Simulation summary

crystal, space group, case, theory, remark, electron effective mass [m0], experimental value
Ca2O6SnTi, No. 123, at p = 6 GPa, GLLB-SC, -, 0.82, -
cubic SrZrO3, Pm-3m, -, AM05, -, 0.49, -
BrCl2K3, No. 164, +2% equibiaxial strain in (0001), LDA (VWN), -, 0.36, -
CdHgMg3Se5, No. 44, -, DFT-PBE, -, 0.13, -
RbMnSb, P4/nmm, -, TASK, -, 1.32, -
CsH6KO6Pb, No. 146, -, DFT-PBE, -, 0.53, -
In2LuO6Sc, No. 121, -, DFT-PBEsol, -, 0.35, -
LuO3Y, No. 156, -, MS2, doubtful, 0.81, -
Al2LaO6Y, No. 44, -, DFT-PBEsol, -, 0.78, -
4H-silicon carbide, -, -, DFT-PBEsol, -, 0.35, "electron mass = 0.36 m_e (4H, 300 K)"
ZrSn3O8, P2, -, DFT-PBE, -, 0.30, -
AgCl2Cs, No. 164, -, DFT-PBE, -, 0.36, -
Al2Br8KRb, No. 65, -, DFT (LDA), -, 0.31, -
YSc2AlN4, I-4m2, +1.5% biaxial strain in the (001) plane, revPBE, -, 0.25, -
AsO6PbSb, No. 149, -, optB86b-vdW, -, 0.37, -
HfO6Si2, No. 21, -, DFT-PBEsol, -, 0.57, -